Calculated properties

DFT (r2SCAN) gives GdMgRuB6 (space group P2/m) a shear modulus μ of 160 GPa and a modulus of elasticity of 377 GPa. Slack's formula on r2SCAN's elastic constants predicts that ZnGa2GeN4 (space group P-42m) has a κ_lat at room temperature from Slack's equation of 23.0 W m-1 K-1. r2SCAN+rVV10 gives HgS (space group C2/c) (temperature: 300) a c-axis phonon thermal conductivity κph at room temperature (Boltzmann transport equation, r²SCAN meta-GGA) of 1.23 W m-1 K-1. DFT (r2SCAN) predicts that B2P2O7F2 (space group C2) has a cell volume per atom of 11.2 Å^3/atom. r2SCAN+rVV10 gives TiO(SeO3) (space group P212121) a shear modulus μ of 29 GPa and a modulus of elasticity of 72 GPa. hybrid DFT (HSE06) gives Be2PtS3 (space group P-4m2) (temperature: 300) a lattice thermal conductivity along the c axis at room temperature (BTE, HSE06) of 15.80 W m-1 K-1. r2SCAN+rVV10 predicts that AgCuHgZnBr6 (space group P2) has a theoretical Eg of 0.83 eV. AMSET without the carriers' screening of phonons (r2SCAN's bands fitted to HSE06's, with spin-orbit coupling) gives Ca3AlSb3 (space group Pnma) an AMSET-calculated hole mobility μh at 900 K of 18 cm²/(V s), an AMSET power factor S²σ at optimal hole doping at 900 K of 5.8 μW/(cm K²), a p-type Seebeck coefficient S (10¹⁹ cm⁻³, 900 K, AMSET) of 312 μV K⁻¹, a dimensionless figure of merit at 900 K, optimized over hole concentration, for an assumed phonon thermal conductivity of 0.41, a second-best-axis μp at 900 K computed with AMSET of 21 cm²/(V s) and a polar optical phonon scattering rate of holes in the pure crystal at 900 K of 179.3 per ps. DFT (r2SCAN) gives LaAl3Si4 (space group P-4m2) a width of the photon-energy interval showing hyperbolic behaviour of 0.00 eV, a CIELAB chroma C*ab of 3, a L* of 86, an a* of 3, a color coordinate b* of 0.0 and a minimum plasma energy over polarizations of 3.73 eV. DFT (r2SCAN) predicts that BaHfF6 (space group R-3) has a theoretical minimum direct energy gap of 8.26 eV. hybrid DFT (HSE06) predicts that HfSn(BO3)2 (space group R-3) has a formation energy from the elements of -2.54 eV/atom. DFT (r2SCAN) gives Pt4HgZn3 (space group P4/nmm) a total magnetic moment per atom of 0.00 μB/atom.